Computed values

We ran hybrid DFT (HSE06) on Rb8K4As3P [Imm2] and found that its P–neighbour distance averaged over the 11 closest atoms is 3.659 Å.